DFT results

reaction Ru(dmpd)2* + H* → Ru(dmpd)* + Hdmpd* on Ru(10-11), Hdmpd: 2,4-dimethyl-1,3-pentadiene, dmpd: 2,4-dimethylpentadienyl; harmonic transition-state theory on rev-vdW-DF2 (remark: this method missed its lab check on barriers; the path may rise further; a lower path, on which other bonds change too, may exist; only an estimate, as no saddle converged); log10 of the forward rate constant in s⁻¹ at 200 °C, per site at unit coverages 9.3; log10 of the forward rate constant in s⁻¹ at 300 °C, per site at unit coverages 9.9; log10 of the forward rate constant in s⁻¹ at 400 °C, per site at unit coverages 10.3; log10 of the reverse rate constant in s⁻¹ at 300 °C, per site at unit coverages -18.4
the reaction Zr(CH3O)(MeCp)2(CH3)* → Zr(CH3O)(MeCp)2(CH2)* + H* on Si-terminated ZrSi2(021) (axes c < a < b); harmonic transition-state theory on RPBE//rev-vdW-DF2; log10(kf/s⁻¹) at 200 °C 3.7; log10(kf/s⁻¹) at 300 °C 5.3; log10(kf/s⁻¹) at 400 °C 6.5; log10 of the reverse rate constant in s⁻¹ at 300 °C, per site at unit coverages 0.1; log10 of the reaction probability per incident gas molecule at 300 °C -15.3
reaction Hf(CH3)2Cp2* + H* → Hf(CH3)Cp2* + CH4* on Si-terminated HfSi(210) (axes b < c < a); harmonic transition-state theory on RPBE//rev-vdW-DF2 (remark: the saddle is only one stage's, and another may be higher; DFT didn't follow the whole path); log10 of the forward rate constant in s⁻¹ at 200 °C, per site at unit coverages -2.6; log10 of the forward rate constant in s⁻¹ at 300 °C, per site at unit coverages 0.1; log10 of the forward rate constant in s⁻¹ at 400 °C, per site at unit coverages 2.1; log10 of the reverse rate constant in s⁻¹ at 300 °C, per site at unit coverages -1.5
the reaction Ir(CH2CHCH2)(CO)3* → Ir(CH2CHCH)(CO)3* + H* on Ir(211) precovered with 7.7 NH per nm², 1.82 nm² cell; harmonic transition-state theory on optB88-vdW//rev-vdW-DF2 (remark: the same calculation in rev-vdW-DF2 missed its lab check on clean surfaces' barriers; an adsorbed state may be short-lived; it may split as it lands; the barrier may be far too high, as the path may not begin at the reactant's lowest pose; the barrier may be far too high, as the top wasn't joined to the reactant; no saddle, as the path falls straight to the products; may be too fast, as any rise to the separated fragments isn't counted; further bonds break past the saddle); log10(kf/s⁻¹) at 200 °C 1.3; log10(kf/s⁻¹) at 300 °C 3.4; log10(kf/s⁻¹) at 400 °C 4.8
reaction cyclo[CH2CH2CHCHCH]* → CpH* + H* on Al/Cu-terminated η2-CuAl(001) (axes b < c < a); harmonic transition-state theory on optB88-vdW//rev-vdW-DF2 (remark: the same calculation in rev-vdW-DF2 missed its lab check on barriers); log10(kf/s⁻¹) at 200 °C 2.3; log10(kf/s⁻¹) at 300 °C 4.2; log10(kf/s⁻¹) at 400 °C 5.6; log10 of the reverse rate constant in s⁻¹ at 300 °C, per site at unit coverages 4.1
splitting of surface-bound MoO2Cl2 into adsorbed MoO2Cl and one chlorine adatom on the silicon-terminated (110) face of Mo3Si precovered with 17.7 molybdenum atoms per square nanometer, 1.35 nm² of surface per periodic cell; harmonic transition-state theory on RPBE//rev-vdW-DF2 (remark: an adsorbed state may be short-lived; it may split as it lands; may be too fast, as any rise to the separated fragments isn't counted); log10(kf/s⁻¹) at 200 °C 12.6; log10(kf/s⁻¹) at 300 °C 12.6; log10(kf/s⁻¹) at 400 °C 12.6
elementary step Al(CH3)2(Cp)* -> Al(CH3)2* + (Cp)* on the Al/Ir-terminated IrAl(110) slab; harmonic transition-state theory on r²SCAN+rVV10//rev-vdW-DF2 (remark: the same calculation in rev-vdW-DF2 missed its lab check on barriers; an adsorbate's ring lies on the surface, and has nearly left its metal); log10(kf/s⁻¹) at 200 °C 6.2; log10(kf/s⁻¹) at 300 °C 7.5; log10(kf/s⁻¹) at 400 °C 8.4
the reaction TiCp2(NH)* + H* → TiCp(NH)* + CpH* on N/Ti-terminated TiN(100); harmonic transition-state theory on optB88-vdW//rev-vdW-DF2 (remark: the same calculation in rev-vdW-DF2 missed its lab check on barriers; only an estimate, as no saddle converged); log10 of the forward rate constant in s⁻¹ at 200 °C, per site at unit coverages 4.4; log10 of the forward rate constant in s⁻¹ at 300 °C, per site at unit coverages 6.1; log10 of the forward rate constant in s⁻¹ at 400 °C, per site at unit coverages 7.3; log10 of the reverse rate constant in s⁻¹ at 300 °C, per site at unit coverages 10.4
dissociation of adsorbed CH3CHCH into CH2CHCH* and H* on Al-terminated NiAl(100); harmonic transition-state theory on r²SCAN+rVV10//rev-vdW-DF2 (remark: the same calculation in rev-vdW-DF2 missed its lab check on barriers); log10(kf/s⁻¹) at 200 °C 3.5; log10(kf/s⁻¹) at 300 °C 5.1; log10(kf/s⁻¹) at 400 °C 6.3; log10 of the reverse rate constant in s⁻¹ at 300 °C, per site at unit coverages 0.8
the reaction TaCl* → Ta* + Cl* on Al-terminated Al3Ta(110) precovered with 2.9 I per nm², 1.4 nm² cell; harmonic transition-state theory on optB88-vdW//rev-vdW-DF2 (remark: the same calculation in rev-vdW-DF2 missed its lab check on clean surfaces' barriers; an adsorbed state may be short-lived); log10(kf/s⁻¹) at 200 °C 8.1; log10(kf/s⁻¹) at 300 °C 8.8; log10(kf/s⁻¹) at 400 °C 9.4; log10 of the reverse rate constant in s⁻¹ at 300 °C, per site at unit coverages 10.0
bond-breaking step that turns adsorbed SiICH3 into adsorbed SiCH3 plus iodine adatom on Si/Ti-terminated Ti5Si3(0001); harmonic transition-state theory on r²SCAN+rVV10//rev-vdW-DF2 (remark: the same calculation in rev-vdW-DF2 missed its lab check on barriers; run without spin, with rev-vdW-DF2's change with spin added; the program warned about an electronic state; the saddle is mainly another motion than the bond's breaking); log10(kf/s⁻¹) at 200 °C 4.6; log10(kf/s⁻¹) at 300 °C 6.0; log10(kf/s⁻¹) at 400 °C 7.0; log10 of the reverse rate constant in s⁻¹ at 300 °C, per site at unit coverages -4.2
reaction cyclo[CCCH2CCHCHCHCH]* → CH2CCHCHCHCHCC* on Al/Cu-terminated θ-CuAl2(101); harmonic transition-state theory on r²SCAN+rVV10//rev-vdW-DF2 (remark: the same calculation in rev-vdW-DF2 missed its lab check on barriers); log10(kf/s⁻¹) at 200 °C 2.1; log10(kf/s⁻¹) at 300 °C 4.3; log10(kf/s⁻¹) at 400 °C 5.8; base-10 logarithm of the reverse reaction rate constant in s⁻¹ at 300 °C 4.1
cleavage of SiH2Cl2* into SiHCl2* + H* on a tetragonal WSi2(112) slab terminated by Si and pre-covered by 9.6 CO per nm², 1.24 nm² of surface per periodic cell; harmonic transition-state theory on RPBE//rev-vdW-DF2 (remark: the surface itself rearranges; the layer rearranges into a lower form than its reference; the layer has a lower arrangement that the search missed; counts from the reactant's rearranged layer; the top may be too high, as its layer is in a higher form than the reactant's; the search may have missed a lower arrangement of the layer; may include a further rebuilding of the surface; the layer is metastable; only an estimate, as no saddle converged; the reactant is unbound in this method, so this means little); log10(kf/s⁻¹) at 200 °C -13.9; log10(kf/s⁻¹) at 300 °C -9.5; log10(kf/s⁻¹) at 400 °C -6.4
RhH(CO)4(ads) → Rh(CO)4(ads) + H(ads) on Rh(111) at a NH precoverage of 6.0 nm⁻², 1.01 nm² of surface per periodic cell; harmonic transition-state theory on rev-vdW-DF2 (remark: this method missed its lab check on clean surfaces' barriers; a bond is so stretched that an adsorbate may be little more than its pieces; the layer rearranges into a higher form than its reference, and a lower one may exist; an adsorbed state may be short-lived; it may split as it lands; may be too fast, as any rise to the separated fragments isn't counted); log10(kf/s⁻¹) at 200 °C 13.0; log10(kf/s⁻¹) at 300 °C 13.1; log10(kf/s⁻¹) at 400 °C 13.1
Si3H8* scission to SiH3SiH2SiH2* + H* over Ni-terminated δ-phase Ni2Si (100) (lattice axes b < a < c) carrying 2.9 preadsorbed CH2CHCH2 per nm², 1.05 nm² of surface per periodic cell; harmonic transition-state theory on RPBE//rev-vdW-DF2 (remark: the layer rearranges into a higher form than its reference, and a lower one may exist; an adsorbate has partly split; it may split as it lands); log10(kf/s⁻¹) at 200 °C 9.6; log10(kf/s⁻¹) at 300 °C 10.2; log10(kf/s⁻¹) at 400 °C 10.7
reaction SiH3N(CH3)2* → N(CH3)2* + SiH3* on Ni/Si-terminated NiSi(111) precovered with 3.5 N(CH3)2 per nm², 1.16 nm² of surface per periodic cell; harmonic transition-state theory on rev-vdW-DF2 (remark: this method missed its lab check on clean surfaces' barriers; an adsorbed state may be short-lived; the barrier may be far too high, as the path may not begin at the reactant's lowest pose; the layer rearranges into a higher form than its reference, and a lower one may exist; getting through the layer probably has a higher barrier; may be too fast, as any rise to the separated fragments isn't counted); log10(kf/s⁻¹) at 200 °C 2.1; log10(kf/s⁻¹) at 300 °C 3.4; log10(kf/s⁻¹) at 400 °C 4.4
splitting of surface-bound N2H4 into surface-bound NH2NH and H on the molybdenum (110) surface already carrying 2.3 ethylcyclopentadienyl ligands per square nanometer, 1.75 nm² of surface per periodic cell; harmonic transition-state theory on optB88-vdW//rev-vdW-DF2 (remark: the same calculation in rev-vdW-DF2 missed its lab check on clean surfaces' barriers); log10(kf/s⁻¹) at 200 °C 8.9; log10(kf/s⁻¹) at 300 °C 9.6; log10(kf/s⁻¹) at 400 °C 10.1; log10 of the reverse rate constant in s⁻¹ at 300 °C, per site at unit coverages -2.3
reaction Al(EtCp)(CH3)* → Al(EtCp)* + CH3* on Al-terminated Ni2Al3(10-11); harmonic transition-state theory on rev-vdW-DF2 (remark: this method missed its lab check on barriers; an adsorbate's ring lies on the surface, and has nearly left its metal; the barrier may be too low, as DFT didn't follow the whole path); log10(kf/s⁻¹) at 200 °C 9.1; log10(kf/s⁻¹) at 300 °C 9.9; log10(kf/s⁻¹) at 400 °C 10.5
reaction HfCpN* → Hf(Cp)* + N* on Hf/N-terminated HfN(100); harmonic transition-state theory on rev-vdW-DF2 (remark: this method missed its lab check on barriers); log10(kf/s⁻¹) at 200 °C -16.5; log10(kf/s⁻¹) at 300 °C -11.4; log10(kf/s⁻¹) at 400 °C -7.8; log10 of the reverse rate constant in s⁻¹ at 300 °C, per site at unit coverages 10.7
dissociation of adsorbed SiClCH3 into SiCH3* and Cl* on Si-terminated Mo5Si3(110); harmonic transition-state theory on optB88-vdW//rev-vdW-DF2 (remark: the same calculation in rev-vdW-DF2 missed its lab check on barriers); log10(kf/s⁻¹) at 200 °C 4.8; log10(kf/s⁻¹) at 300 °C 6.2; log10(kf/s⁻¹) at 400 °C 7.2; log10 of the reverse rate constant in s⁻¹ at 300 °C, per site at unit coverages 3.3
the reaction Al(CH3)2(Cp)* → Al(CH3)2* + (Cp)* on Al/Ru-terminated RuAl(110); harmonic transition-state theory on RPBE//rev-vdW-DF2 (remark: an adsorbate's ring lies on the surface, and has nearly left its metal; further bonds break past the saddle); log10(kf/s⁻¹) at 200 °C 10.1; log10(kf/s⁻¹) at 300 °C 10.8; log10(kf/s⁻¹) at 400 °C 11.3
the reaction MoCpN* + H* → MoN* + CpH* on Mo/N-terminated β-Mo2N(001); harmonic transition-state theory on RPBE//rev-vdW-DF2 (remark: only an estimate, as no saddle converged); log10 of the forward rate constant in s⁻¹ at 200 °C, per site at unit coverages -20.9; log10 of the forward rate constant in s⁻¹ at 300 °C, per site at unit coverages -15.1; log10 of the forward rate constant in s⁻¹ at 400 °C, per site at unit coverages -11.1; log10 of the reverse rate constant in s⁻¹ at 300 °C, per site at unit coverages -4.3
decomposition of SiF3CH3* into SiF2CH3* and F* over the Mo/Si-terminated (110) facet of MoSi2 in its tetragonal phase; harmonic transition-state theory on r²SCAN+rVV10//rev-vdW-DF2 (remark: the same calculation in rev-vdW-DF2 missed its lab check on barriers; DFT didn't follow the whole path); log10(kf/s⁻¹) at 200 °C 5.2; log10(kf/s⁻¹) at 300 °C 6.4; log10(kf/s⁻¹) at 400 °C 7.3; log10 of the reverse rate constant in s⁻¹ at 300 °C, per site at unit coverages 7.3; log10 of the reaction probability per incident gas molecule at 300 °C -5.3
reaction Co(CO)3(NO)* → Co(CO)3* + NO* on Al/Co-terminated CoAl(110) precovered with 4.4 CO per nm², 0.91 nm² of surface per periodic cell; harmonic transition-state theory on RPBE//rev-vdW-DF2 (remark: the saddle has no imaginary mode on a rigid slab; may be too fast, as any rise to the separated fragments isn't counted); log10(kf/s⁻¹) at 200 °C 8.5; log10(kf/s⁻¹) at 300 °C 9.3; log10(kf/s⁻¹) at 400 °C 9.8; log₁₀ of the reaction probability per gas-surface collision at 300 °C, without blocking by the layer -6.1
SiHCl3* → SiCl3* + H* step on Co/Si-terminated CoSi(100) carrying 1.3 preadsorbed N,N'-diisopropylacetamidinate (iPr-amd) ligands per nm², 1.56 nm² cell, iPr-amd: N,N'-diisopropylacetamidinate; harmonic transition-state theory on optB88-vdW//rev-vdW-DF2 (remark: the same calculation in rev-vdW-DF2 missed its lab check on clean surfaces' barriers; may be too fast, as any rise to the separated fragments isn't counted); log10(kf/s⁻¹) at 200 °C 7.9; log10(kf/s⁻¹) at 300 °C 8.8; log10(kf/s⁻¹) at 400 °C 9.4
step Ti(CH3)2* → Ti(CH3)* + CH3* on the (131) surface of C54-TiSi2 (a < b < c) with Si/Ti termination; harmonic transition-state theory on RPBE//rev-vdW-DF2 (remark: the surface itself rearranges; no saddle was found on the path); log10(kf/s⁻¹) at 200 °C 0.6; log10(kf/s⁻¹) at 300 °C 3.1; log10(kf/s⁻¹) at 400 °C 4.8; log10 of the reverse rate constant in s⁻¹ at 300 °C, per site at unit coverages 11.4
the reaction AlCl2* → AlCl* + Cl* on Al-terminated D023-ZrAl3(110); harmonic transition-state theory on rev-vdW-DF2 (remark: this method missed its lab check on barriers); log10(kf/s⁻¹) at 200 °C 9.9; log10(kf/s⁻¹) at 300 °C 10.4; log10(kf/s⁻¹) at 400 °C 10.8; log10 of the reverse rate constant in s⁻¹ at 300 °C, per site at unit coverages 11.2
decomposition of surface-bound SiHCl3 to surface-bound SiHCl2 and Cl on Si-terminated CoSi2(111) bearing a Cp precoverage of 4.0 per nm², 1.49 nm² of surface per periodic cell; harmonic transition-state theory on r²SCAN+rVV10//rev-vdW-DF2 (remark: the same calculation in rev-vdW-DF2 missed its lab check on clean surfaces' barriers; the layer has a lower arrangement that the search missed; the barrier may be too low, as DFT didn't follow the whole path); log10(kf/s⁻¹) at 200 °C -7.1; log10(kf/s⁻¹) at 300 °C -3.6; log10(kf/s⁻¹) at 400 °C -1.2; log₁₀ of the reaction probability per gas-surface collision at 300 °C, without blocking by the layer -15.9
SiCl4* → SiCl3* + Cl* on Si-terminated TaSi2(10-12) with 11.8 Si/nm² preadsorbed, 1.53 nm² of surface per periodic cell; harmonic transition-state theory on r²SCAN+rVV10//rev-vdW-DF2 (remark: the same calculation in rev-vdW-DF2 missed its lab check on clean surfaces' barriers; DFT didn't follow the whole path; may be too fast, as any rise to the separated fragments isn't counted); log10(kf/s⁻¹) at 200 °C 5.1; log10(kf/s⁻¹) at 300 °C 6.4; log10(kf/s⁻¹) at 400 °C 7.2; log10 of the reaction probability per incident gas molecule at 300 °C -5.5